r2SCAN predicts that a Ga atom (bonded to 4 O at 1.83 to 1.88 Å) in amorphous InGaZnO4 (defect-free, quenched sample 4) (remark: such values missed their lab check; a learned potential made the glass) has a quadrupole coupling C_Q of ⁷¹Ga of 15.5 MHz and a field-gradient asymmetry η of 0.52. r2SCAN gives a Ga atom (bonded to 5 O; 3.19 Å from the defect) at interstitial H (charge +1; as a hydroxyl; nearest metals Ga at 2.5 Å, Ga at 2.6 Å, Ga at 2.6 Å, Ga at 3.2 Å and Ga at 3.3 Å) in amorphous Ga<sub>2</sub>O<sub>3</sub> (remark: such values missed their lab check; a learned potential made the glass) a quadrupole coupling C_Q of ⁷¹Ga of -13.0 MHz and a field-gradient asymmetry η of 0.56. r2SCAN with semicore states gives a Ga atom (bonded to 5 O at 1.89 to 2.14 Å) in a-In–Ga–Zn–O with cation ratio In:Ga:Zn = 4:2:3 (quenched, defect-free, sample ID 1) (remark: such values missed their lab check; a learned potential made the glass) a quadrupole coupling C_Q of ⁷¹Ga of 5.1 MHz. LAK on r2SCAN geometries predicts that a Ga atom (bonded to 5 O; 3.81 Å from the defect) at an O vacancy (charge +2; the missing O was bonded to 4 Ga; nearest metals Ga at 2.1 Å, Ga at 2.1 Å, Ga at 2.1 Å, Ga at 2.2 Å and Ga at 3.3 Å) in amorphous In-Ga oxide (In:Ga = 1:2) (remark: such values missed their lab check; a learned potential made the glass) has a quadrupole coupling C_Q of ⁷¹Ga of 11.0 MHz. HSE06 on r2SCAN geometries predicts that a Ga atom (bonded to 4 O; 2.83 Å from the defect) at interstitial H (charge -1; as H on metal; nearest metals Zn at 1.6 Å, Zn at 1.8 Å, Ga at 2.8 Å, Ga at 2.9 Å and Ga at 3.1 Å) in amorphous ternary oxide containing gallium and zinc in a mole ratio of 1 to 2 (remark: such values missed their lab check; a learned potential made the glass; usually not the lowest form at this charge) has a quadrupole coupling C_Q of ⁷¹Ga of 28.5 MHz. HSE06 on r2SCAN geometries predicts that a Ga atom (bonded to 4 O at 1.84 to 1.89 Å) (the lower in coupling of 2 such) in a-In–Ga–Zn–O with cation ratio In:Ga:Zn = 2:2:1 (quenched, defect-free, sample ID 4) (remark: such values missed their lab check; a learned potential made the glass; the sign means little, as η is near 1) has a quadrupole coupling C_Q of ⁷¹Ga of -17.9 MHz. LAK on r2SCAN geometries predicts that a Ga atom (bonded to 4 O; to 5 O without the defect; 3.62 Å from the defect) at an O vacancy holding two H (charge +2; as one H on metal and a hydroxyl; the missing O was bonded to 1 In and 2 Ga; nearest metals Ga at 1.8 Å, Ga at 1.9 Å, In at 2.4 Å, Ga at 3.4 Å and In at 3.8 Å) in amorphous ternary oxide containing indium and gallium in a mole ratio of 1 to 1 (remark: such values missed their lab check; a learned potential made the glass) has a quadrupole coupling C_Q of ⁷¹Ga of 13.8 MHz. LAK on r2SCAN geometries gives a Ga atom (bonded to 4 O; 2.84 Å from the defect) at an O vacancy holding two H (charge +2; as one H on metal and a hydroxyl; the missing O was bonded to 1 In and 2 Ga; nearest metals In at 1.8 Å, Ga at 1.8 Å, Ga at 2.7 Å, Ga at 2.9 Å and Ga at 3.5 Å) in amorphous ternary oxide containing indium and gallium in a mole ratio of 3 to 1 (remark: such values missed their lab check; a learned potential made the glass) a quadrupole coupling C_Q of ⁷¹Ga of 11.8 MHz. LAK on r2SCAN geometries gives a Ga atom (neighbours O at 1.86, 1.89, 1.95 and 2.11 Å; H at 1.70 Å; nearest metal Zn at 2.87 Å; 1.7 Å from the defect) at an O vacancy holding one H (charge -1; as H on metal; the missing O was bonded to 3 Ga and 1 Zn; nearest metals Ga at 2.0 Å, Ga at 2.2 Å, Ga at 2.4 Å, Zn at 2.4 Å and Ga at 3.0 Å) in a-In–Ga–Zn–O with cation ratio In:Ga:Zn = 1:3:2 (remark: such values missed their lab check; a learned potential made the glass; it may ionize in a larger cell; metals trap two of the electrons, and in HSE06 such forms are almost never as stable as charge +1; includes a lasting rearrangement of the glass) a quadrupole coupling C_Q of ⁷¹Ga of 9.1 MHz and a field-gradient asymmetry η of 0.34. LAK on r2SCAN geometries predicts that a Ga atom (bonded to 4 O; 3.92 Å from the defect) at an O vacancy holding one H (charge +1; as H on metal; the missing O was bonded to 3 Ga; nearest metals Ga at 2.0 Å, Ga at 2.2 Å, Ga at 2.7 Å, Ga at 3.0 Å and Ga at 3.3 Å) in amorphous ternary oxide containing indium and gallium in a mole ratio of 1 to 5 (remark: such values missed their lab check; a learned potential made the glass; includes a lasting rearrangement of the glass) has a quadrupole coupling C_Q of ⁷¹Ga of 19.1 MHz. HSE06 on r2SCAN geometries predicts that a Ga atom (bonded to 4 O; 3.42 Å from the defect) at interstitial H (charge -1; as a hydroxyl; nearest metals Zn at 2.4 Å, Ga at 2.5 Å, Zn at 2.6 Å, Ga at 2.7 Å and Zn at 2.7 Å) in a-In–Ga–Zn–O with cation ratio In:Ga:Zn = 1:2:1 (remark: such values missed their lab check; a learned potential made the glass; it may ionize in a larger cell; metals trap two of the electrons, and in HSE06 such forms are almost never as stable as charge +1) has a quadrupole coupling C_Q of ⁷¹Ga of 8.4 MHz.